Computed values

At the DD-PBE0 on HSE06 geometries level, an oxygen dopant on a nitrogen site neighboring a magnesium dopant on a silicon site in β-silicon nitride [P6_3/m] (Q = +1, S = 1, N site, CN 3, avg. d(N–Si) = 1.74 Å, ~C1) shows a total spin-up minus spin-down population of the Mg atoms of 0.00 electrons, a total spin-up minus spin-down population of the N atoms of 2.00 electrons, a total spin-up minus spin-down population of the O atoms of 0.00 electrons and a total spin-up minus spin-down population of the Si atoms of 0.00 electrons.